formula  space group  system  functional  remark  result
CoWF6  R-3, rhombohedral  -  DFT (PBEsol)  doubtful  atomic volume 13.7 Å^3/atom
HfSi3C4  Amm2, orthorhombic  on the lattice of TiSi3C4  DFT (PBEsol)  without LO-TO splitting  highest phonon wavenumber at q = 0 (without LO–TO splitting) 895 1/cm
Zr2Pt2GaSb  I-42d, tetragonal  +2.4% uniaxial strain along [110], other dimensions held  r2SCAN meta-GGA  doubtful  static dielectric constant 20.9
K2NaAg3Sb2  R-3m, rhombohedral  -  r2SCAN+D3(BJ)-ATM  doubtful: it includes the strain energy of another functional's geometry  E_f -0.34 eV atom⁻¹
PtPd2  Cmcm  -  r2SCAN meta-GGA  -  density of states N(E) averaged over approximately E_F ± 0.2 eV 1.836 states/eV per atom
BaBePH  P3m1, trigonal  -  TASK  -  average electron effective mass 0.76 m0
Ti2CuAg3  P-6m2  +1.5% biaxial strain in the (11-20) plane, other dimensions held  vdW-DF-cx  -  density of states N(E) averaged over approximately E_F ± 0.2 eV 0.783 states/eV per atom; E_strain 7.369 meV atom⁻¹; mean in-plane stress σ_∥ (positive = tensile) 4.388 GPa
CaLa2TiO6  C2/m, monoclinic  -  MACE-MPA-0+D3(BJ) (machine-learned potential)  -  polycrystalline shear modulus in the Voigt-Reuss-Hill approximation 54.74 GPa; Young's modulus E in the Hill approximation 145.1 GPa; Poisson's ratio from the Hill-averaged bulk and shear moduli 0.326; polycrystalline longitudinal sound velocity 6.112 km/s; polycrystalline transverse sound velocity 3.109 km/s; θ_D from the mean sound velocity 435.2 K